Q: What does r2SCAN with HSE06 band edges give for a F-on-O substitution (F(O)) in hexagonal Ba3BO3As in P63/mmc (in the growth that favours it most)?
A: The E_form (EF at midgap) is 1.43 eV.